{"formula": "B2 barium monotelluride", "case": "conduction electrons", "xc": "r²SCAN with spin–orbit coupling", "remark": "The undoped crystal's own electrons and holes change the coefficient by 10 μV/K or more up to 10¹⁸ per cm³ at 900 K, and the second set's often at heavier doping and lower temperature too. Those values hang on the gap, and on giving electrons and holes the same relaxation time. r2SCAN usually makes a gap too narrow. HSE06 gives these bands a gap of 1.42 eV", "highest power factor over relaxation time (300 K) [×10¹⁰ W/(m K² s)]": 7.1, "highest power factor over relaxation time (600 K) [×10¹⁰ W/(m K² s)]": 25, "highest power factor over relaxation time (900 K) [×10¹⁰ W/(m K² s)]": 51}